Simulation summary

| Crystal | Symmetry | Method | Remark | Result |
|---|---|---|---|---|
| (1 1 -1) SmNi2B2 surface | C2/c, monoclinic | RPBE | - | DFT-RPBE N2 dissociation barrier relative to the adsorbed molecule 1.52 eV; activation barrier Ea for dissociating gaseous N2 on the surface, calculated with the RPBE functional 0.85 eV; RPBE dissociative adsorption energy of N2 (adjacent fragments) -0.84 eV; RPBE energy of the N2 dissociation transition state relative to the gas-phase molecule and clean surface 0.85 eV; RPBE E_ads(N2, molecular) -0.67 eV |
| (11-21) ZrMoP surface | P-62m, hexagonal | RPBE | on the ZrP side of (11−21), nearest to Mo and Zr | DFT-RPBE N2 dissociation barrier relative to the adsorbed molecule 0.76 eV; RPBE energy of the N2 dissociation transition state relative to the gas-phase molecule and clean surface -0.58 eV |